Simulation summary

Crystal, Symmetry, System, Theory, Remark, Result
gaseous SiOI2⁻, -, "doublet, anion of: diiodooxosilicon", ωB97X-D3(BJ), -, interatomic distance d(Si-O) 1.539 Å; center-to-ligand Si-I separation 2.560 Å; θ_I-Si-I 102 degrees; I–Si–O valence angle 115 degrees
non-crystalline In–Ga–Zn oxide with [In]:[Ga]:[Zn] = 1:3:6, -, "Ga atom (neighbours O at 1.84, 1.85 and 1.93 Å; nearest metal Zn at 2.97 Å; 1.85 Å from the defect) with the most spin in its sphere at an O vacancy (charge +1; the missing O was bonded to 2 Ga and 2 Zn; nearest metals Ga at 1.9 Å, Zn at 2.4 Å, Zn at 2.4 Å, Ga at 2.7 Å and Ga at 3.5 Å)", LAK on r2SCAN geometries, a learned potential made the glass; this form is never the stable one in HSE06, atomic s spin population ρs in the PAW sphere 0.133 electrons; atomic p spin population (PAW sphere) 0.111 electrons; d-orbital spin population in the atom's PAW sphere 0.003 electrons
gaseous GaMe2(NH2)⁻, -, "doublet, anion of: amidodimethylgallium", ωB97X-D3(BJ), the ion is at best metastable, center-to-ligand Ga-C separation 2.026 Å; interatomic distance d(Ga-N) 1.935 Å; θ_C-Ga-C 114 degrees; C–Ga–N valence angle 109 degrees
N_O in low-density a-InGaZnO4 (5.53 g/cm³), -, "charge 0, with N bonded to Ga at 1.92 Å, In at 2.15 Å, In at 2.32 Å, In at 2.32 Å", r²SCAN, a learned potential made the glass, Bader charge q_Bader of that N -1.23 e
an N vacancy near the interface of Si3N4 on the polar faces of Al0.25Ga0.75N, -, "5.8 Å into the Al0.25Ga0.75N from interface 2, the N face, (000-1), of Al0.25Ga0.75N against Si3N4, at a site bonded to 2 Al + 2 Ga", r²SCAN, one site in one model; the same calculation in HSE06 missed its lab check, effective correlation energy U_eff at charge state +2 0.11 eV; effective correlation energy U_eff at charge state +1 2.64 eV; effective correlation energy U_eff at charge state 0 0.49 eV
"Ta at the Mo/TaN coincidence phase boundary, (110) plane of Mo against the N-terminated (0001) plane of WC-type TaN", -, "one solute atom per 1.05 nm², matched at 15:14 surface cells, rotated by 0.4°, TaN strained by 1.4% and -0.7%", GGA-PBEsol, "the same calculation in r2SCAN missed its lab check; an idealized interface, with no sites tried inside the TaN; the fracture surfaces are metastable", "Rice-Wang change in work of separation per solute atom, solute on the TaN fracture surface (negative if embrittling) -1.36 eV"
solution equilibrium C3H6O3 ⇄ C3H5O3⁻ + H⁺ (solvent: water), -, "ligand, in any protonation state: L-lactate", PBE0-D3(BJ)/SMD//B3LYP-D4 with no outer waters and a literature proton hydration energy, the same calculation in ωB97M-V/SMD missed its lab check; the method's mean absolute error on like measurements is 3.8 log units, −log₁₀ Ka (T = 25 °C) 6.1
bare Ru(0001) surface, -, "reaction C5H9O2* → C4H9* + CO2 at a full inhibitor layer of pivalic acid (bound by tBuCOOH → C5H9O2* + ½ H2; 3.8 per nm²), 1.57 nm² cell", transition-state theory on r2SCAN+rVV10, this method missed its lab check on layers' densities and losses; a higher saddle may lie on the way; faster ways of decomposing weren't searched; other bonds change too; the loss may only thin the layer; with estimated vibrations, "base-10 logarithm of the per-site net rate in s⁻¹ at 150 °C, assuming no competing reactions -3.9; base-10 logarithm of the per-site net rate in s⁻¹ at 250 °C, assuming no competing reactions -0.6; base-10 logarithm of the per-site net rate in s⁻¹ at 350 °C, assuming no competing reactions 1.6; base-10 logarithm of the per-site net rate in s⁻¹ at 450 °C, assuming no competing reactions 3.2"
O in place of one Ta atom 3.3 Å below the Si-terminated TaSi2(10-12) surface, -, O relaxes off the site, r2SCAN+rVV10 on rescaled rev-vdW-DF2 geometries, the same calculation in rev-vdW-DF2 missed its lab check on pure metals, "E_sub (O from H2O(g) − H2(g), Ta to Ta(s)) 3.67 eV; segregation energy relative to the equivalent site 4.2 Å below the surface (negative if this site is favored) -0.54 eV"
TiI_ad → Ti_ad + I_ad on Ti5Si3 (0001) (Si/Ti termination), -, -, harmonic transition-state theory on r2SCAN+rVV10//rev-vdW-DF2, "the same calculation in rev-vdW-DF2 missed its lab check on barriers; run without spin, with rev-vdW-DF2's change with spin added; the program warned about an electronic state; the saddle has no imaginary mode on a rigid slab", "log10 of the reverse rate constant in s⁻¹ at 300 °C, per site at unit coverages 8.1"
"the aqueous cleavage of the Si-C bond of Si(OH)3-C2H5 (a cluster model of a low-k film, as made or after a plasma) by water", -, "3 further explicit waters, in pure water, dissociative path", r2SCAN-D4/SMD//B3LYP-D4, this method missed its lab check, "Gibbs free energy of association of the separated reactants into the reactant complex at 25 °C 9.3 kJ/mol; Gibbs energy of the first transition state relative to the separated reactants (Si-C breaks and 3 H transfers, 25 °C) 178.0 kJ/mol; free-energy change at 25 °C from the separated reactants to the intermediate with the bond broken and the site left vacant 103.3 kJ/mol; Gibbs free energy change from the separated reactants to the product complex at 25 °C -83.3 kJ/mol"
non-crystalline In–Ga–Zn oxide with [In]:[Ga]:[Zn] = 1:1:2, -, "O atom (bonded to 2 In and 2 Zn; 3.26 Å from the defect) at interstitial H (charge -1; as H on metal; nearest metals Ga at 1.6 Å, Zn at 1.9 Å, Zn at 2.3 Å, In at 3.0 Å and Zn at 3.2 Å)", r²SCAN, "not checked against measurements; a learned potential made the glass; usually not the lowest form at this charge; includes a lasting rearrangement of the glass; without the cell's charged background, about 0.2 eV higher per unit of positive charge; with the core hole its sign may differ", "ΔEB(O 1s, initial state) with respect to the pristine-film O average 0.32 eV; O 1s binding energy shift in the initial-state approximation, relative to the same atom without the defect 0.03 eV"
monoclinic (P21/c) HfO2 with Yb on 18.8% of the cation sites and compensating vacancies on 4.69% of the O sites, -, "stress-free, one quasi-random Hf26Yb6O61 cell", r2SCAN+rVV10, -, ECN(Yb) 6.5; mean interatomic distance from Yb to its bonded neighbors 2.244 Å; ECN(Hf) 6.4; mean interatomic distance from Hf to its bonded neighbors 2.115 Å; ECN(O) 3.4; mean interatomic distance from O to its bonded neighbors 2.133 Å
cubic tungsten, Im-3m, "in tension along [221], other stresses relaxed", RPBE, -, true stress σ at a tensile strain of 1% 3.60 GPa; true stress σ at a tensile strain of 2.5% 8.42 GPa; true stress σ at a tensile strain of 5% 15.3 GPa; true stress σ at a tensile strain of 7.5% 21.0 GPa; true stress σ at a tensile strain of 10% 25.0 GPa; true stress σ at a tensile strain of 12.5% 28.5 GPa
EtCOOH adsorbed on α-quartz SiO2(0001) with 9.7 geminal silanols per nm², -, "coverage 0.70 per nm², intact", r2SCAN+rVV10, -, "substrate deformation energy E_def,sub 0.64 eV; deformation energy of the adsorbate 0.11 eV; interaction energy of adsorbate and substrate frozen in their adsorbed geometries -1.51 eV; nonlocal dispersion contribution to the adsorption energy -0.21 eV"
gas-phase reaction WMe5 → WMe4 + Me, -, -, PBE0-D3(BJ), -, bond strength as the dissociation enthalpy at T = 298 K 165.0 kJ/mol; reaction entropy at 298 K and 1 bar 150 J/(mol K)
aqueous [Hf(C2H4NO2)(OH)4]⁻ ion, -, "octahedral, singlet, ligand bound by 1 amine N and 1 carboxyl O; ligand, in any protonation state: glycinate", ωB97M-V/SMD//B3LYP-D4 with 12 explicit outer waters, -, combined IAO charge of all outer-sphere H2O molecules -0.44 e
"Zn and Hf co-doped wurtzite AlN (16.7% and 16.7% of cation sites, respectively)", -, "stress-free, one quasi-random Al32Zn8Hf8N48 cell", HSE06, the same calculation in r2SCAN+rVV10 missed its lab check, "ε∞ perpendicular to c 4.83; extraordinary component of the high-frequency dielectric tensor, E ∥ c 5.04"
cyclo[CH(CH2CH3)CH2CH2CH2CH2] adsorbed on Ru/Si-terminated CsCl-type RuSi(110), -, -, optB88-vdW//rev-vdW-DF2, the same calculation in rev-vdW-DF2 missed its lab check, "surface binding energy of the adsorbate, Eb (negative if bound) -0.84 eV; E_form using CH4 gas and H2 gas as references 3.81 eV"
adsorbed Si2H6 on the silicon-terminated (111) surface of C54-phase TiSi2 already bearing 10.3 chlorine adatoms per square nanometer, -, 1.36 nm² cell, r2SCAN+rVV10//rev-vdW-DF2, the same calculation in rev-vdW-DF2 missed its lab check on clean surfaces; the surface itself rearranges; the layer rearranges into a lower form than its reference; an adsorbed state may be short-lived; it may split as it lands; the layer has a lower arrangement that the search missed; may include a further rebuilding of the surface; it binds differently on the clean surface, change in adsorption energy relative to the clean surface (positive = weaker binding) 0.32 eV
gas-phase dissociative electron attachment e⁻ + SiMe3(CH2Ph) → SiMe2(CH2Ph) + CH3⁻, -, -, B2GP-PLYP-D3(BJ)//ωB97X-D3(BJ), not checked against measurements, "Eth (thermochemical, 0 K) 3.89 eV"
H⁻ production by DEA to gas-phase AlH2(OSiH3) with AlH(OSiH3) as the neutral fragment, -, -, ωB97M-V//ωB97X-D3(BJ), not checked against measurements, "Eth (thermochemical, 0 K) 2.88 eV"
tetragonal (P42/nmc) Hf0.5Zr0.5O2 with In on 12.5% of the cation sites and compensating vacancies on 3.12% of the O sites, -, "stress-free, one quasi-random Hf14Zr14In4O62 cell", r2SCAN+rVV10, this method missed its lab check, total energy relative to the ferroelectric orthorhombic phase (Pca21) 9.2 meV per formula unit
diamond cubic silicon, Fd-3m, "Sn–vacancy pair (VSi–SnSi), charge -2, atom: Si with 3 Si at 2.35 to 2.39 Å and 1 Sn at 2.81 Å, 2.3 Å from the defect", HSE06 ΔSCF on r2SCAN geometries, such values missed their lab check; one k-point can split like atoms by about 0.3 eV; the frozen core may make Si's shifts 10 to 20% too large, Si 2p core-level shift relative to the perfect crystal -1.09 eV
a-Ga-Zn-O (cation ratio Ga:Zn = 2:1), -, "Ga atom (neighbours O at 1.83, 1.88 and 1.90 Å; H at 1.54 Å; nearest metal Ga at 2.94 Å; 1.54 Å from the defect) at an O vacancy holding one H (charge 0; as H on metal; the missing O was bonded to 2 Ga and 1 Zn; nearest metals Ga at 1.8 Å, Ga at 2.1 Å, Zn at 2.4 Å, Ga at 3.6 Å and Ga at 3.6 Å)", r²SCAN, not checked against measurements; a learned potential made the glass; it may ionize in a larger cell; this method's Ga and In couplings were 30 to 70% too small in two measured radicals; the isotropic part lacks core polarization; this form is never the stable one in HSE06, isotropic hyperfine parameter for ⁶⁹Ga 161 MHz; principal ⁶⁹Ga hyperfine coupling constant of smallest magnitude 152 MHz; intermediate-magnitude principal component of the gallium-69 hyperfine interaction 153 MHz; gallium-69 principal hyperfine parameter A of largest magnitude 178 MHz
the aqueous equilibrium [Cr(HO2)(H2O)5]²⁺ ⇌ [Cr(HO2)(OH)(H2O)4]⁺ + H⁺, -, "ligand, in any protonation state: peroxide", ωB97M-V/C-PCM//B3LYP-D4 with no outer waters and a literature proton hydration energy, the same calculation in ωB97M-V/SMD missed its lab check, −log₁₀ Ka (T = 25 °C) -4.3
non-crystalline In–Ga–Zn oxide with [In]:[Ga]:[Zn] = 3:1:1, -, "O atom (bonded to 4 In at 2.12 to 2.25 Å), defect-free, quenched sample 3", HSE06 on r2SCAN geometries, such values missed their lab check; a learned potential made the glass, ¹⁷O quadrupole coupling C_Q (eQV_zz/h) -2.01 MHz
"AlN(0001), with NH2 on three in four of the top Al atoms and NH3 on the rest", -, "reaction Ru(acac)2(CO)2 → Ru(acac)2(CO)* + CO (Ru(acac)2(CO)2 = bis(acetylacetonato)dicarbonylruthenium), 1.00 nm² cell, gas at 10 Pa", transition-state theory on optB88-vdW//r2SCAN+rVV10, r2SCAN+rVV10 missed its lab check on sticking probabilities; crowded by its periodic images; the polar slab has an unscreened field; with estimated vibrations, "lg(k/s⁻¹) for the reaction starting from the adsorbed state, 250 °C -8.5"
perovskite compound SrHfO3, -, "(001) film at +2% biaxial strain, space group Pnma, pseudocubic axes a ≤ b", r2SCAN+rVV10, "not checked against measurements; from finite fields, so perhaps 2-3% low", high-frequency dielectric constant along a 4.07; optical dielectric constant along the b axis 4.07; optical-frequency dielectric constant for E ∥ c 4.02
the aqueous cleavage of the Si-N bond of Si(NHSiH3)3-NH2 (a cluster model of silicon nitride) by water (helped by NH4⁺), -, "3 further explicit waters, etchant at 1 mol/L, associative path", PBE0-D3(BJ)/SMD//B3LYP-D4, this method missed its lab check; the change with temperature is unreliable; the vibrations don't confirm a saddle; ωB97M-V's Si-N barriers are far below those from measured etch rates, "log₁₀(k_TST/s⁻¹) per bond (80 °C, [etchant] = 1 M) 2.7"
reaction Sc(acac)3* → Sc(CH3C(O)CHC(CH2)O)(acac)2* + H* on Al/Sc-terminated Al3Sc(111), -, acac: acetylacetonate, optB88-vdW//rev-vdW-DF2, this method puts whole depositions too far uphill, reaction energy for separately adsorbed reactants and products -0.16 eV
"amorphous Si3N4 film surface with NH2 and NH site densities of 4.3 and 4.3 nm⁻², respectively", -, "WF6 adsorbed on a full inhibitor layer of acetylacetone (enol) (bound by Hacac + NH2* → C5H7O2* + NH3; 3.4 per nm²), 1.16 nm² cell, gas at 10 Pa", transition-state theory on optB88-vdW//r2SCAN+rVV10, not checked against measurements; one patch of a glass that a learned potential made; the slab has a lower form; with estimated vibrations, "lg θeq for molecular adsorption at 400 °C, with no reactions considered -9.1"